With r2SCAN+U shifted to the HSE06 gap, we obtain for CrVMoO7 [P-1] a n at 589 nm along the indicatrix axis 23° from the crystallographic c axis of 2.11, a refractive index for 589 nm light polarised at an angle of 30° to the b-axis of 2.20 and a refractive index for 589 nm light polarised at an angle of 36° to the a-axis of 2.24.
Calculations on PbAlSbO6 [P-31c] with r²SCAN yield a computed minimum direct band gap with spin-orbit coupling of 1.05 eV.
Calculations on Rh2CuSn [P4/mmm] with r²SCAN yield a Vzz at the Rh nucleus of -6.25 ×10²¹ V/m², an EFG asymmetry parameter η at the Rh site of 0.47, a Vzz at the Cu nucleus of -2.09 ×10²¹ V/m², an EFG asymmetry parameter η at the Cu site of 0.00, a modulus of the copper nuclear quadrupole coupling e²Qq/h of 11.1 MHz and a Cu NQR frequency ν_NQR (highest line) of 5.55 MHz.
Calculations on Sc9Zr4In11 [Cmmm] with r²SCAN yield an E_form of -0.4 eV/atom.
With r²SCAN, we obtain for Li5PS4Cl2 [Amm2] an electron effective mass along b of 0.70 mₑ, an effective mass of electrons along the crystallographic a axis of 1.4 mₑ and a c-axis electron effective mass of 3.7 mₑ.
Calculations on La2IrAu3Al4 [P-4m2] with r²SCAN yield a shear elastic modulus of 37.0 GPa, a Young modulus of 99.9 GPa, a Poisson ratio of 0.35, a ρ_calc of 9.59 g/cc, a bulk modulus under hydrostatic loading of 110 GPa and a Ranganathan–Ostoja-Starzewski anisotropy index of 1.1.
With r2SCAN+U, we obtain for goethite (FeO(OH)) a hole eff. mass (b direction) of 0.71 mₑ, an effective mass of holes in the a direction of 2.8 mₑ and a hole effective mass along the c axis of 4.1 mₑ.
With r²SCAN, we obtain for BaMgCuSn2 [I-4m2] a Fermi-level density of states of 0.27 per eV per atom.